TASK on r2SCAN+rVV10 geometries run on P4mm BaTiO3(001) slab between two SrO-terminated SrRuO3(001) electrodes held at the same potential, 17 cation planes thick, ending in TiO2, cubic perovskite SrRuO3 strained to fit the film, abrupt single-domain model, with Zr in place of all the outermost cations at its top interface, polarized away from the top interface (remark: not checked against measurements; a band edge is near the Fermi level in r2SCAN+rVV10, so carriers may spill into the film) finished: out-of-plane electric field in the film (negative if it opposes the polarization) = -2.2 MV/cm
RPBE on r2SCAN+rVV10 geometries run on a shorted capacitor of tetragonal (P4mm) PbTiO3 (001) between RuO2-ended SrRuO3(001) electrodes, 17 cation planes thick, ending in PbO, cubic perovskite SrRuO3 strained to fit the film, abrupt single-domain model, with Ba in place of all the outermost cations at its top interface, polarized toward the top interface (remark: not checked against measurements; carriers spilled into the film in r2SCAN+rVV10, so barriers and fields reflect a pinned band edge, not the interface) finished: out-of-plane electric field in the film (negative if it opposes the polarization) = -3.8 MV/cm